DFT results

## AlIn3As4 (P-43m, #215), Na on the Al site, an ordered alloy
r2SCAN+rVV10 with HSE06 band edges results
remark: a further charge may be stable
most positive stable charge state: 0.00 e
minimum stable charge state: -2 e

## 4H-SiC, Br on the C site, on the 2b site with 4 Si neighbours at a mean 1.88 Å, with the pure elements as reservoirs
rev-vdW-DF2 with HSE06 band edges results
remark: not converged with the cell's size; an unsure finite-size correction; not checked against measurements
formation energy for EF in the middle of the band gap: 6.45 eV
thermodynamically stable charge state at EF = E_VBM + Eg/2: 3 e

## melt-quenched amorphous InGaZnO4 (quench rate 270 K/ps), O atom (bonded to 1 In, 1 Ga and 2 Zn at 1.92 to 2.36 Å), defect-free, quenched sample 7
r2SCAN with semicore states results
remark: such values missed their lab check; a learned potential made the glass
¹⁷O NMR quadrupolar coupling parameter C_Q: 3.57 MHz

## bare Ru(0001), benzenethiol adsorbed, 1.01 nm² cell
RPBE//r2SCAN+rVV10 results
remark: not checked against measurements
molecular adsorption energy (negative if bound): -0.87 eV

## amorphous 3:1:2 indium-gallium-zinc oxide, O atom (bonded to 1 In, 1 Ga and 1 Zn; 2.87 Å from the defect) at an O vacancy holding one H (charge +1; as H on metal; the missing O was bonded to 1 In and 3 Zn; nearest metals Zn at 2.0 Å, In at 2.1 Å, Zn at 2.4 Å, Zn at 2.5 Å and Zn at 3.4 Å)
HSE06 on r2SCAN geometries results
remark: such values missed their lab check; a learned potential made the glass
¹⁷O NMR quadrupolar coupling parameter C_Q: 5.58 MHz

## stepped silicon (001)-(2×1) surface, nonrebonded SB edge structure, all other surface sites capped by H, reaction SiH2Cl* + H* → SiH2* + HCl(g) (elimination from an adsorbed fragment; the group's Cl leaves with the other site's H) at two neighbouring atoms of a step's edge (Si-SiH2Cl and Si-H), 4.73 nm² cell
r2SCAN+rVV10 results
remark: the path's product lies well above the lowest
zero-point vibrational energy (ZPVE) correction to the reaction energy for forming the separated products: -0.09 eV

## dried amorphous SiO2, with strained, exposed Si and 1.4 free OH per nm², C atom (bonded to 3 H and Si; C-Si 1.84 Å) of intact adsorbed SiMe2(NMe2)2, coverage 0.69 per nm²
HSE06 ΔSCF on r2SCAN+rVV10 geometries results
remark: its lab check passed, but had no case like this; one small patch, and a learned potential made the glass; the surface is metastable, as it has a lower form
C 1s core-level binding energy (CLBE, from the surface's pre-adsorption vacuum level, aligned to one measured peak): 290.29 eV

## second transition state for NH3-assisted hydrolysis of the Si–O bond in the SiO2 cluster model Si(OH)F2-OSiH3 in aqueous solution, 3 further explicit waters, etchant at 1 mol/L, associative path; at this point: Si-O breaks
B3LYP-D4/C-PCM results
Si(central)–O(leaving) bond length: 2.576 Å
imaginary frequency magnitude: 110 1/cm

## flake-C13 adsorbed on Rh(211), flake-C13: three fused rings of six bare carbon atoms, around one that they share
rev-vdW-DF2 results
remark: this method missed its lab check
formation energy relative to CH4(g) and H2(g): 20.00 eV

## amorphous In-Ga-Zn oxide (In:Ga:Zn = 2:3:1), O atom (bonded to 3 In and 1 Zn; 3.15 Å from the defect) at an O vacancy (charge 0; the missing O was bonded to 2 In, 1 Ga and 1 Zn; nearest metals Ga at 1.6 Å, In at 1.7 Å, Zn at 2.1 Å, In at 2.5 Å and In at 3.5 Å)
HSE06 on r2SCAN geometries results
remark: such values missed their lab check; a learned potential made the glass
¹⁷O NMR quadrupolar coupling parameter C_Q: 2.66 MHz

## the gas-phase dissociative electron attachment e⁻ + MoO2Br → MoO2 + Br⁻
B2GP-PLYP-D3(BJ)//ωB97X-D3(BJ) results
remark: not checked against measurements
Eth (thermochemical, 0 K): 0.83 eV

## monoclinic HfO2, migration of the Au interstitial, path: the lowest for long-range travel, charge +3
PBEsol results
remark: a rival form or path lies close; not checked against measurements
activation volume for migration (positive when the barrier increases with pressure): 4.8 Å3
∂Em/∂ε_biax in the (001) plane, tensile strain positive: -54 meV/%
strain coefficient of the migration energy under uniaxial tension along [100]: 92 meV/%

## hydroxylated ZrO2(-111) in the monoclinic phase, with 4.5 bridging OH/nm², reaction [C4H9S]* + MoCl5 → Cl* + [C4H9S]MoCl4 at a full inhibitor layer of butanethiol (bound by BuSH + OH* → C4H9S* + H2O; 3.0 per nm²), less one molecule per cell,, 1.33 nm² cell
r2SCAN+rVV10 results
remark: not checked against measurements; in the adsorbed product the ligand only bridges to the surface
reaction energy from the separated reactants to the adsorbed products: -2.18 eV

## aqueous oxidation of the Si-H bond of Si(BH3⁻)(SiH3)(OH)-H (a cluster model of silicon with boron) by H2O2, 3 further explicit waters, etchant at 1 mol/L, one-step oxidation
ωB97M-V/SMD//B3LYP-D4 results
remark: this method missed its lab check; B3LYP-D4 and ωB97M-V disagree, so the saddle may be misplaced; probably too high, as this functional overestimates saddles with a long O-O bond
gas-phase electronic term ΔE‡_gas of the Gibbs energy of activation at 25 °C: 7.0 kJ/mol
continuum solvation correction ΔΔG_solv to the free-energy barrier at 25 °C: 85.9 kJ/mol
zero-point energy contribution to the Gibbs free energy of activation at 25 °C: -2.0 kJ/mol
thermal enthalpy contribution to ΔG‡ at 25 °C: -0.8 kJ/mol
−TΔS‡ at 25 °C: 52.5 kJ/mol

## imidazole adsorbed on W(110), with half a layer of O in threefold hollows (2×1), coverage 0.88 per nm², reacted: split into C3H3N2 (on W) and H (on W), 1 C-H bond opened
r2SCAN+rVV10 results
remark: not checked against measurements; other products may be lower
energy of reactive adsorption from the gas phase, negative for exothermic adsorption: -2.46 eV

## O vacancy filled by one H in amorphous In-Ga-Zn oxide, In:Ga:Zn atomic ratio 2:1:1, charge +1, with H bonded to Zn at 1.70 Å, In at 1.82 Å, and 2.62 Å from the nearest O
r2SCAN results
remark: a learned potential made the glass; this method's wavenumbers just missed their lab check
frequency of the highest harmonic H mode: 1742 1/cm
QB(H): -0.43 e

## the aqueous cleavage of the Si-N bond of Si(NH2)F2-NH2 (a cluster model of silicon nitride) by water (helped by H3PO4), 3 further explicit waters, etchant at 1 mol/L, associative path
r2SCAN-D4/SMD//B3LYP-D4 results
remark: this method missed its lab check; in ωB97M-V/SMD it lies below a neighboring minimum, so is no barrier from that side
ΔG(isolated reactants → H-transfer TS4) at 25 °C: -94.8 kJ/mol

## reaction of MoF6 gas with 3 CH3OH gas to form solid molybdenum, 3 HCHO(g) and 6 HF(g)
optB88-vdW//rev-vdW-DF2 results
remark: this method missed its lab check, putting depositions too far uphill
electronic reaction energy ΔEr: 5.21 eV
ΔrG at 200 °C, pi = 1 bar for every gas: 1.44 eV
ΔrG at 300 °C, pi = 1 bar for every gas: 0.75 eV
ΔrG at 400 °C, pi = 1 bar for every gas: 0.05 eV

## H transfer from adsorbed SiH2F2 to the Mo/Si-terminated tetragonal MoSi2(110) surface to give SiHF2* and H*
harmonic transition-state theory on optB88-vdW//rev-vdW-DF2 results
remark: the same calculation in rev-vdW-DF2 missed its lab check on barriers; it probably has a faster way to split
log10 k_fwd (s⁻¹) at 200 °C: 12.6
log10 k_fwd (s⁻¹) at 300 °C: 12.7
log10 k_fwd (s⁻¹) at 400 °C: 12.7
lg(k_rev/s⁻¹) at 300 °C, site-normalised, unit coverages: 12.0
log10 of the reaction probability per gas-surface collision at 300 °C: 0.0

## amorphous 1:1:4 indium-gallium-zinc oxide, O atom (neighbours Zn at 1.87 Å (which has 4 O), Zn at 2.07 Å (4 O), In at 2.10 Å (5 O), Zn at 2.44 Å (5 O); 3.99 Å from the defect) at an O vacancy (charge 0; the missing O was bonded to 1 Ga and 2 Zn; nearest metals Ga at 1.5 Å, Zn at 1.7 Å, Zn at 1.7 Å, Zn at 3.4 Å and Zn at 3.4 Å), 1 eV broadening, energy scale calibrated to ZnO's measured peak
r2SCAN with half a core hole results
remark: such values missed their lab check; a learned potential made the glass
O K-edge onset energy (σ = 0.25 Mb): 530.98 eV
E_centroid (O K-edge XAS, 528–548 eV): 538.37 eV
O K-edge XANES peak energy (peak 1 of 4): 534.3 eV
O K-edge absorption peak energy (2nd of 4 peaks): 536.4 eV
oxygen K-edge NEXAFS peak position (3rd peak out of 4): 539.2 eV
energy position of peak 4 of 4 in the O K-edge X-ray absorption near-edge structure: 547.0 eV

## neutral H atom interacting with a neutral Kr atom in vacuum, lowest electronic state found, spin-unrestricted
scalar-relativistic r2SCAN results
number of spin-up minus spin-down electrons with the atoms 0.05 Å apart: 1
number of spin-up minus spin-down electrons with the atoms 0.07 Å apart: 1
number of spin-up minus spin-down electrons with the atoms 0.1 Å apart: 1
number of spin-up minus spin-down electrons with the atoms 0.125 Å apart: 1
number of spin-up minus spin-down electrons with the atoms 0.15 Å apart: 1
number of spin-up minus spin-down electrons with the atoms 0.2 Å apart: 1

## pseudomorphic Al on Pt(110)
PBEsol results
remark: the same calculation in r2SCAN+rVV10 missed its lab check on wetting; includes a change of the substrate itself
energy per atom to add ML 1, referenced to strain-free bulk metal (negative if wetting): -2.46 eV
ΔE per atom for adding monolayer 2 from unstrained bulk metal: 0.07 eV
change in surface free energy from the first ML at 0 K, with the metal chemical potential set to the bulk metal: -3.63 J/m2
average energy per atom to desorb the whole first monolayer as free atoms: 6.27 eV
subsurface burial energy of the first monolayer, per atom (negative if burial is favored): 0.12 eV

## neutral Sr atom interacting with a neutral Tc atom in vacuum, lowest electronic state found, the interaction energy over the bare nuclei's repulsion
scalar-relativistic r2SCAN results
remark: not checked against measurements
interatomic screening function at 0.3 Å separation: 0.127
interatomic screening function at 0.35 Å separation: 0.0997
interatomic screening function at 0.4 Å separation: 0.0809
interatomic screening function at 0.45 Å separation: 0.0647
interatomic screening function at 0.5 Å separation: 0.0513
interatomic screening function at 0.6 Å separation: 0.0341

## bare TiSi2(001) (C54 phase) vs OH-terminated amorphous SiO2 (4.1 groups/nm²), initial uptake of MoCl5 after the inhibitor aniline (100 Pa; a layer with a one-molecule gap in each cell wherever it stays), precursor at 10 Pa
transition-state theory on rev-vdW-DF2//r2SCAN+rVV10 (no better than guessing on published processes) results
remark: this method missed its lab check on sticking probabilities; first steps on ideal surfaces, not a film's selectivity; one patch of a glass that a learned potential made; the limits are for a further step that takes 1 s or no time; the slab has a lower form; this approach missed its lab check on selectivity; uptake on SiO2 may be too low; uptake on TiSi2(001) is rough
lower bound on log10 of the TiSi2(001):SiO2 uptake-rate ratio at 400 °C: 0.7
lower bound on log10 of the TiSi2(001):SiO2 uptake-rate ratio at 550 °C: -1.8
upper bound of the log10 uptake-rate ratio of TiSi2(001) to SiO2 at 400 °C: 2.5
upper bound of the log10 uptake-rate ratio of TiSi2(001) to SiO2 at 550 °C: 2.8

## clean Ti(0001), etch step CH3F(g) → CH3 (on 3 Ti) + F (on 3 Ti) (CH3F breaking its C-F bond), 1.19 nm² cell
rev-vdW-DF2//r2SCAN+rVV10 results
remark: not checked against measurements; its electronic state is in doubt; r2SCAN+rVV10's magnetism here may be an artefact
adsorption energy before reaction (negative if bound): -0.46 eV
ΔE_rxn (separated reactants → product): -4.23 eV

## amorphous-Al2O3/ZnO(11-20) stack, Al atom (bonded to 6 O at 1.82 to 2.25 Å; 2.6 Å into the amorphous Al2O3 from the interface) in a stack
PBEsol ΔSCF on HSE06 geometries results
remark: atoms' shifts narrowly missed their lab check; one small model of the interface; the frozen core made Al's shifts 12% off in test molecules
core-level shift (CLS) of Al 2p from its mean binding energy at interior sites of the amorphous Al2O3: -0.23 eV
initial-state ΔBE(Al 2p) vs. mean line in the a-Al2O3 interior: -0.08 eV
screening contribution to the Al 2p binding energy shift relative to the average in the amorphous Al2O3 interior: -0.15 eV

## (0001) surface of β-Si3N4 with NH2 and NH coverages of 6.0 and 6.0 nm⁻², O atom (in C8H11O2Si; bonded to C and Si; one of 2 alike) of the adsorbed product of the step N-H* + SiPh(OMe)3 → N-SiPh(OMe)2* + MeOH, coverage 0.67 per nm²
r2SCAN ΔSCF on r2SCAN+rVV10 geometries results
remark: not checked against measurements; the product may have lower forms
core-level O 1s binding-energy shift (relative to O bonded to C and Si in gaseous SiPh(OMe)3): -1.36 eV
initial-state part of the O 1s shift (relative to O bonded to C and Si in gaseous SiPh(OMe)3): -0.41 eV
final-state (screening) part of the O 1s shift (relative to O bonded to C and Si in gaseous SiPh(OMe)3): -0.95 eV

## gaseous Ir(OAc), name: (acetato)iridium
PBE0-D3(BJ)//ωB97X-D3(BJ) results
remark: not checked against measurements; a ground state's spin is unsure
AIE: 7.57 eV
EA_v: 1.24 eV
adiabatic EA with rearrangement of the anion: 1.84 eV
vertical detachment energy (VDE) of the structurally rearranged anion: 2.21 eV

## amorphous Ta2O5 with 4.7 OH per nm², reaction Ru(tmm)(CO)3 → Ru(tmm)(CO)2* + CO (Ru(tmm)(CO)3 = tricarbonyl(trimethylenemethane)ruthenium) at a full inhibitor layer of acetylacetone (enol) (bound by Hacac + OH* → C5H7O2* + H2O; 3.1 per nm²), 1.27 nm² cell, gas at 10 Pa
transition-state theory on rev-vdW-DF2//r2SCAN+rVV10 results
remark: not checked against measurements; an unconfirmed saddle; one patch of a glass that a learned potential made; the slab has a lower form; with estimated vibrations
Arrhenius activation energy of the reaction from the adsorbed state at 250 °C: 1.98 eV
log10 of the surface reaction rate constant relative to the adsorbed state, k in s⁻¹, T = 250 °C: -6.3
log10 of the reverse rate constant in s⁻¹ at 250 °C: 8.8
log10 of the fraction of impinging molecules that react at 250 °C: -18.9

## the reaction CH2C* → CHC* + H* on Ir(111) precovered with 7.8 O per nm², 1.03 nm² cell
harmonic transition-state theory on r2SCAN+rVV10//rev-vdW-DF2 results
remark: the same calculation in rev-vdW-DF2 missed its lab check on clean surfaces' barriers
log10 k_fwd (s⁻¹) at 200 °C: -5.2
log10 k_fwd (s⁻¹) at 300 °C: -1.9
log10 k_fwd (s⁻¹) at 400 °C: 0.5
lg(k_rev/s⁻¹) at 300 °C, site-normalised, unit coverages: 7.0

## CH3⁺ formation from an isolated C2H6 molecule (e⁻ + C2H6 → CH3 + CH3⁺ + 2e⁻), parent molecule: ethane
B2GP-PLYP-D3(BJ)//ωB97X-D3(BJ) results
remark: this method's mean absolute error is over its lab check's limit
Eth (thermochemical, 0 K): 13.48 eV

## amorphous 2:2:1 indium-gallium-zinc oxide, In atom (bonded to 6 O; 3.34 Å from the defect) at interstitial H (charge -1; as a hydroxyl; nearest metals Zn at 2.5 Å, In at 2.7 Å, In at 2.8 Å, Ga at 2.9 Å and Zn at 2.9 Å)
HSE06 on r2SCAN geometries results
remark: such values missed their lab check, which had only other elements; a learned potential made the glass; it may ionize in a larger cell; metals trap two of the electrons, and in HSE06 such forms are almost never as stable as charge +1; includes a lasting rearrangement of the glass
¹¹⁵In quadrupolar coupling constant C_Q: 154 MHz